r²SCAN+rVV10 gives Sc2Si2N4Se (P-3) an E$_{form}$ of -1.6 eV per atom. r²SCAN+U+rVV10 gives Ni$_{2}$PdSnO$_{5}$ (P1, no. 1) a site magnetic moment (max.) of 1.67 Bohr magnetons, a saturation magnetization of 0.10 T, an abs((N_↑ − N_↓)/(N_↑ + N_↓)) at E$_{F}$ of 67 % and a ferromagnetic stabilization energy relative to the lowest competing magnetic order of -74 meV per magnetic atom. r2SCAN predicts that V$_{3}$W$_{5}$Cu$_{2}$ (P2$_{1}$/m, no. 11) has a crystal density of 13.90 g/cm^3, a formation energy with respect to competing phases of 24 meV/atom, a cohesive energy of the solid of 6.22 eV per atom and a total density of states (TDOS) at E$_{F}$ of 0.46 per eV per atom. r²SCAN+U gives BaLaFe$_{3}$O$_{7}$ (Cmm2, no. 35) a modulus of rigidity of 35 GPa and a Young modulus of 94 GPa. r2SCAN gives Cr$_{2}$GaGe (P4/nmm, no. 129) an E$_{form}$ of 0.0 eV per atom. r2SCAN gives Mg2O (P4/nmm) a total magnetic moment per atom of 0.0 μ_B/atom. PBEsol+DMFT at 600 K with a fixed double counting, paramagnetic predicts that CoNi (P$\bar{6}$m2, no. 187) has a paramagnetic DMFT band gap of 0.0 eV, a DMFT mass enhancement of 2.26, a Sommerfeld coefficient γ per formula unit from DMFT of 37.6 mJ/(mol K²), a maximum instantaneous local moment along a single axis (DMFT) of 1.66 Bohr magnetons and a largest long-lived local moment along one axis in paramagnetic DMFT of 0.94 Bohr magnetons. r²SCAN+U gives Y2MgSiO6 (P21) a V/N of 12 Å³/atom. r2SCAN gives CaMgFeTe3 (P4mm) a total magnetic moment per atom of 0.0 μ_B/atom. r²SCAN+rVV10 gives Y$_{4}$TiSb$_{5}$ (R$\bar{3}$m, no. 166) (remark: the magnetic order is undecided) a total magnetic moment per atom of 0.0 μ_B/atom. r2SCAN predicts that CoNi$_{5}$Si$_{3}$ (Pnma, no. 62) has an E$_{form}$ of -0.5 eV per atom. r2SCAN predicts that Ti2RuSi (Cmcm) has a total magnetic moment per atom of 0.0 μ_B/atom.